Computed values

Crystal  Space group  Case  Theory  Remark  Electronic density of states near the Fermi level (within about 0.2 eV) [states/eV per atom]
Ag3Te  P63/mmc  (10-11) surface, 10.6 Å film  r2SCAN meta-GGA  -  0.162
MnCo  Pmma  (100) surface, 7.8 Å film  LDA (VWN)  -  1.448
PtSeTe (010) surface  #11  7.8 Å thick  GGA-PBEsol  doubtful  0.599
Ti4CuBi2  I4/mcm  (101) surface, 10.9 Å film  DFT-LDA  -  1.395